DFT results

GGA-PBE run on SnVSrBaO6 (P3m1) finished: lowest zone-centre optic mode frequency (negative when imaginary) = -132.2 cm^-1
SCAN run on TaAs (I4_1md) finished: volume per atom = 17.0 A^3/atom
WC run on B1 BaS finished: electron effective mass m* = 0.40 mₑ
GGA-PBEsol run on AlP (R-3m) finished: volume per atom = 15.0 A^3/atom
GGA-PBEsol run on HfSi3C4 (Pm), at a pressure of 3 GPa finished: density of states within about 0.2 eV of the Fermi energy = 0.231 states/eV per atom
SevenNet-0 (machine-learned potential) run on W3Sb7 (Im-3m) finished: volume per atom = 22.4 A^3/atom
GGA-PBEsol run on MoSSe, freestanding sheet, biaxial in-plane strain ε = -2% finished: valence band maximum below the vacuum level = 5.52 eV
GFN1-xTB (tight binding) run on TiGe3C4 (P3m1) finished: c13 = 86.48 GPa, c33 = 275.6 GPa, c44 = 57.88 GPa